First-principles data

Formula & Theory & Remark & Result \\
\hline
a-La0.5Hf0.2Y0.16Ta0.14O1.74 & r2SCAN with HSE06's shift & a learned potential made the glass & computed Tauc gap 5.17 eV; index of refraction at 633 nm 2.056 \\
a-In0.62Mg0.29Ga0.09O1.35 & r²SCAN & a learned potential made the glass & ε(0) 13.3 \\
a-Se0.39Ge0.37Si0.24 & r2SCAN with HSE06's shift & a learned potential made the glass; this method failed a lab check: Tauc gap, between like materials & computed Tauc gap 0.839 eV \\
a-Te0.68Sb0.19Ge0.13 & r2SCAN with HSE06's shift & a learned potential made the glass; this method failed a lab check: Tauc gap, between like materials & computed Tauc gap 0.444 eV \\
a-Te0.61Sb0.39 & r2SCAN with HSE06's shift & a learned potential made the glass; this method failed a lab check: Tauc gap, between like materials & computed Tauc gap 0.599 eV \\
amorphous Ge36Si16Se48 & r2SCAN+D3 & a learned potential made the glass & computed bandgap without tail states 1.61 eV \\
a-Si0.76Sc0.14Mg0.1O1.83 & HSE & a learned potential made the glass & computed E_g including tail states 5.64 eV \\
a-Hf0.75Zr0.19Al0.06O1.97 & r2SCAN+rVV10 & a learned potential made the glass & mass density ρ_m 8.466 g/cm³; E-modulus 160 GPa; avg. CN of cations 6.37; avg. bond length 2.100 Å; formation energy per atom -3.68 eV per atom \\
a-Hf0.57Zr0.32La0.11O1.95 & r²SCAN & a learned potential made the glass & ε(0) 21.3 \\
a-Hf0.56Nb0.44O2.22 & r²SCAN & a learned potential made the glass & ε(0) 19.3 \\
amorphous Si34Se37Te29 & r2SCAN with HSE06's shift & a learned potential made the glass; this method failed a lab check: Tauc gap, between like materials & computed Tauc gap 1.65 eV \\
a-Zr0.61Sc0.29Y0.1O1.8 & r2SCAN+rVV10 & a learned potential made the glass & mass density ρ_m 5.048 g/cm³; E-modulus 141 GPa; avg. CN of cations 6.38; avg. bond length 2.147 Å; formation energy per atom -3.73 eV per atom \\
amorphous Ni0.56Fe0.29B0.15 alloy & r²SCAN & a learned potential made the glass & mass density ρ_m 8.148 g/cm³; ⟨CN⟩ 12.1; avg. bond length 2.438 Å; formation energy per atom -0.0191 eV per atom \\
amorphous Si79Al21 oxynitride with 51% N & r2SCAN with HSE06's shift & a learned potential made the glass & computed Tauc gap 5.34 eV; index of refraction at 633 nm 1.800 \\
a-Ta0.6Hf0.22La0.18O2.21 & r2SCAN+rVV10 & a learned potential made the glass & mass density ρ_m 7.872 g/cm³; E-modulus 97.7 GPa; avg. CN of cations 6.20; avg. bond length 2.121 Å; formation energy per atom -3.32 eV per atom \\
amorphous As27Ge18Si11Te36.1Se7.9 & a learned potential & - & ρ_mass 4.730 g/cm³; number density 32.12 atoms/nm³; ⟨r⟩ 2.887 \\
amorphous Ge40Sb16S23Se21 & r2SCAN with HSE06's shift & a learned potential made the glass; this method failed a lab check: Tauc gap, between like materials & computed Tauc gap 0.709 eV \\
a-Al0.77Si0.23O1.61 & r²SCAN & a learned potential made the glass & ε(0) 7.32 \\
a-Si0.66Zn0.18Al0.16O1.74 & r2SCAN with HSE06's shift & a learned potential made the glass & computed Tauc gap 5.31 eV; index of refraction at 633 nm 1.555 \\
a-Si0.85Al0.09Sr0.06O1.9 & r2SCAN with HSE06's shift & a learned potential made the glass & computed Tauc gap 7.13 eV; index of refraction at 633 nm 1.496 \\
amorphous Sn80In12W8 oxide & r2SCAN+rVV10 & a learned potential made the glass & mass density ρ_m 6.669 g/cm³; E-modulus 119 GPa; avg. CN of cations 5.85; avg. bond length 2.061 Å; formation energy per atom -1.79 eV per atom \\
amorphous Si66N29H5 at 2.686 g/cm³ & r2SCAN+rVV10 & a learned potential made the glass & E-modulus 155 GPa; ⟨CN⟩ 3.71; avg. bond length 2.046 Å; formation energy per atom -0.359 eV per atom; pressure (−Tr(σ)/3) 2.6 GPa \\
amorphous Zr0.67Cu0.28Al0.05 alloy & r²SCAN & a learned potential made the glass & mass density ρ_m 6.799 g/cm³; ⟨CN⟩ 12.2; avg. bond length 3.033 Å; formation energy per atom -0.0359 eV per atom \\
a-In0.73Sn0.14Ga0.13Ox & r2SCAN+rVV10 & a learned potential made the glass & mass density ρ_m 6.694 g/cm³; E-modulus 111 GPa; avg. CN of cations 5.59; avg. bond length 2.122 Å; formation energy per atom -1.81 eV per atom \\
a-Sr0.55Si0.23Al0.22O1.34 & a learned potential & - & ρ_mass 3.750 g/cm³; number density 64.42 atoms/nm³; cation coordination number (average) 5.465 \\
amorphous Zr63Sr37 oxide & r²SCAN & a learned potential made the glass & ε(0) 18.4 \\
a-Si0.75Zn0.16B0.09O1.79 & r2SCAN+rVV10 & a learned potential made the glass & mass density ρ_m 2.536 g/cm³; E-modulus 59.6 GPa; avg. CN of cations 3.90; avg. bond length 1.658 Å; formation energy per atom -2.75 eV per atom \\
a-La0.65Zr0.18Al0.17O1.59 & r2SCAN+rVV10 & a learned potential made the glass & mass density ρ_m 5.710 g/cm³; E-modulus 88.4 GPa; avg. CN of cations 6.17; avg. bond length 2.334 Å; formation energy per atom -3.64 eV per atom \\
amorphous Ta82Mg12Hf6 oxide & r²SCAN & a learned potential made the glass & ε(0) 16.4 \\
a-Si-N (11 at.% N, balance Si, density 2.416 g/cm³) & r2SCAN+rVV10 & a learned potential made the glass & E-modulus 130 GPa; avg. bond length 2.255 Å; formation energy per atom 0.0652 eV per atom; pressure (−Tr(σ)/3) 0.36 GPa \\
a-Si0.62H0.24N0.07O0.07 (density 2.322 g/cm³) & r²SCAN & a learned potential made the glass & ε(0) 12.5 \\
amorphous Ge23As18Sb18Se41 & r2SCAN+rVV10 & a learned potential made the glass & mass density ρ_m 4.907 g/cm³; E-modulus 23.8 GPa; ⟨CN⟩ 2.86; avg. bond length 2.525 Å; formation energy per atom -0.0794 eV per atom \\